Calculated properties

formula & space group & theory & ΔHf [eV/atom] \\
\hline
boron monosulfide & P63/mmc & rev-vdW-DF2 & -0.45 \\
Mg3BN3 & P63cm & r²SCAN & -1.04 \\